First-principles data

- monoclinic Na₃AgPd₂Te₄ (space group Cm, No. 8): DFT (r2SCAN) magnetic moment 0.00 μB per atom
- orthorhombic Y₄B (space group Cmcm, No. 63): DFT (r2SCAN) (remark: the magnetic order is undecided) magnetic moment 0.00 μB per atom
- orthorhombic Sr₃AuPO₂ (space group Cmme, No. 67): DFT (r2SCAN) magnetic moment 0.00 μB per atom
- rhombohedral Bi₂Te₃: rev-vdW-DF2 magnetic moment 0.00 μB per atom
- monoclinic RbNaCoMnSe₃ (space group C2/c, No. 15): DFT (r2SCAN) (remark: the magnetic order is undecided) magnetic moment 0.29 μB per atom
- AlSn2Se5F (space group P21/c): r²SCAN+rVV10 magnetic moment 0.00 μB per atom
- CaB2O4 (space group P21): DFT (r2SCAN) magnetic moment 0.00 μB per atom
- orthorhombic ScGaSb₂ (space group Pmn2₁, No. 31): r²SCAN+rVV10 magnetic moment 0.00 μB per atom